Simulation summary

2H-aluminum nitride, strontium substituting for aluminum, spin magnetic moments of 1 and 0 μB in charge states 0 and -1, respectively | HSE06 hybrid DFT (remark: such energies were too low in their lab check) | vertical transition energy for radiative electron capture, initial charge state 0: 3.45 eV | vertical excitation energy from the defect level to the CBM, initial charge state -1: 5.02 eV | vertical optical emission energy, defect to valence band, charge -1 before capture: 0.58 eV | E_abs for hole photoemission to the valence band from q = 0 (vertical): 2.15 eV
3C-SiC (F-43m), Mg on Si's site, net spin 2 μB at charge 0 and 1 μB at charge -1 | r2SCAN meta-GGA (remark: such energies were too low in their lab check) | vertical transition energy for radiative electron capture, initial charge state 0: 0.96 eV | vertical excitation energy from the defect level to the CBM, initial charge state -1: 1.36 eV | vertical optical emission energy, defect to valence band, charge -1 before capture: 0.36 eV | E_abs for hole photoemission to the valence band from q = 0 (vertical): 0.77 eV